Q: What does r2SCAN meta-GGA give for Cs3InF6 (space group No. 139) (lattice parameters set to Cs3TlF6 values)?
A: The absorption edge at α = 10 μm⁻¹ is 6.964 eV, the reflectance at 589 nm is 3.874 %, the index of refraction n for 589 nm light is 1.490, the extinction coefficient at 589 nm is 0.000, the index of refraction n for 193 nm light is 1.718 and the extinction coefficient at 193 nm is 0.078.

Task: estimate the HSE06 hybrid DFT result for In4SeS (space group P-3m1) (remark: doubtful: it includes the strain energy of another functional's geometry).
Answer: formation enthalpy -0.32 eV per atom